Calculated properties

Formula  System  Theory  Remark  Polymorph energy of the bulk from which the slab was cut, measured from the monoclinic (P21/c) bulk [meV per cation]
a free-standing (111) film of 5 cation layers cut from rhombohedral (R3) HfO2  indexed on a 5.1 × 5.1 × 5.1 Å cell, with 1 × (F⁻ added on the positive face and O replaced by F on the negative face) per 44 Å² cell  r²SCAN+rVV10  not checked against measurements  189.1